Computed values

With DFT (PBEsol), we obtain for Ta substituting for Ti in TiAu2 [I4/mmm] (1 in 9) a D(E) averaged from about 0.4 eV below to about 0.4 eV above EF of 0.698 states/eV per atom, a spin polarization near EF of 17.22 %, a net μ_spin per cell of 2.43 Bohr magnetons and a highest spin magnetic moment among all atomic sites of 0.329 Bohr magnetons. Calculations on Ce_Ti in epsilon-dititanium nitride [P4_2/mnm] (12.5% Ce doping) with HSE06 hybrid DFT yield a D(E) averaged from about 0.4 eV below to about 0.4 eV above EF of 0.433 states/eV per atom. With N12-SX, we obtain for neutral Ti_Pt in trigonal TiPt2S2Se4 [P-3m1] (supercell size: 36 atoms) (remark: doubtful: the average over energy may be far from the value at the Fermi level itself, and can even change the other way) a D(E) averaged from about 0.4 eV below to about 0.4 eV above EF of 0.180 states/eV per atom. With HSE12s, we obtain for tetragonal YPd5Al [P4/mmm] a D(E) averaged from about 0.4 eV below to about 0.4 eV above EF of 0.232 states/eV per atom.